First-principles data

Calculations on In₅CPN₃ (space group No. 8) with PBEsol yield a mean distance from P to its 6 nearest neighbours of 2.704 Å.